DFT results

Crystal & Symmetry & Case & Functional & Remark & Result \\
\hline
HfOS & P213 & Dy on Hf's site, in the growth that favours it most & r2SCAN with HSE06 band edges & further charges may be stable & defect formation energy of the 0 charge state for E$_F$ at the valence band edge 1.98 eV; defect formation energy of the -1 charge state for E$_F$ at the valence band edge 2.27 eV \\
Hf2(CN2)N2 & P-3m1 & Zr on Hf's site, in equilibrium with the phases into which the crystal would decompose & r2SCAN with HSE06 band edges & further charges may be stable & defect formation energy of the +2 charge state for E$_F$ at the valence band edge 0.06 eV; defect formation energy of the 0 charge state for E$_F$ at the valence band edge 0.11 eV; defect formation energy of the -1 charge state for E$_F$ at the valence band edge 4.04 eV; defect formation energy of the -2 charge state for E$_F$ at the valence band edge 7.20 eV \\
hexagonal dysprosium(III) oxide & - & calcium substituting for dysprosium (CaDy), at the allowed chemical potentials that minimize its formation energy & r2SCAN with HSE06 band edges & - & defect formation energy of the +1 charge state for E$_F$ at the valence band edge 1.14 eV; defect formation energy of the 0 charge state for E$_F$ at the valence band edge 1.55 eV; defect formation energy of the -1 charge state for E$_F$ at the valence band edge 2.30 eV \\
kyanite (Al2SiO5) & P-1 & P on Si's site, site 2i at 0.21 0.7 0.07, in the growth that favours it most & r2SCAN with HSE06 band edges & - & defect formation energy of the +1 charge state for E$_F$ at the valence band edge -3.37 eV; defect formation energy of the 0 charge state for E$_F$ at the valence band edge 3.33 eV; defect formation energy of the -1 charge state for E$_F$ at the valence band edge 9.05 eV; defect formation energy of the -2 charge state for E$_F$ at the valence band edge 16.45 eV; defect formation energy of the -3 charge state for E$_F$ at the valence band edge 23.51 eV \\
Ba$_3$Al(BO$_3$)$_3$ & R$\bar{3}$ & barium vacancy (VBa), at the allowed chemical potentials that minimize its formation energy & r2SCAN with HSE06 band edges & - & defect formation energy of the +3 charge state for E$_F$ at the valence band edge 2.59 eV; defect formation energy of the +1 charge state for E$_F$ at the valence band edge 3.23 eV; defect formation energy of the -1 charge state for E$_F$ at the valence band edge 4.41 eV; defect formation energy of the -2 charge state for E$_F$ at the valence band edge 6.31 eV \\
Ba$_2$CaAl$_2$P$_4$ & C2/m & aluminum vacancy (VAl), at the allowed chemical potentials that minimize its formation energy & r2SCAN+rVV10 with HSE06 band edges & - & defect formation energy of the +1 charge state for E$_F$ at the valence band edge 1.46 eV; defect formation energy of the 0 charge state for E$_F$ at the valence band edge 1.85 eV; defect formation energy of the -1 charge state for E$_F$ at the valence band edge 1.96 eV; defect formation energy of the -2 charge state for E$_F$ at the valence band edge 3.11 eV; defect formation energy of the -3 charge state for E$_F$ at the valence band edge 4.27 eV \\
cubic tripotassium antimonide & Fm$\bar{3}$m & potassium vacancy (VK), Wyckoff 8c, x = 0.25, y = 0.25, z = 0.25, in the chemical potential limit that most favors the defect & r2SCAN+rVV10 with HSE06 band edges & further charges may be stable & defect formation energy of the 0 charge state for E$_F$ at the valence band edge 0.12 eV; defect formation energy of the -1 charge state for E$_F$ at the valence band edge 0.53 eV \\
Sb$_2$AsS$_2$ & C2/m & fluorine substituting for sulfur (FS), Wyckoff 4i, x = 0.4, y = 0, z = 0.07, growth conditions giving the defect its lowest formation energy & r2SCAN+rVV10 with HSE06 band edges & further charges may be stable & defect formation energy of the +1 charge state for E$_F$ at the valence band edge 0.14 eV; defect formation energy of the 0 charge state for E$_F$ at the valence band edge 0.78 eV; defect formation energy of the -1 charge state for E$_F$ at the valence band edge 1.43 eV \\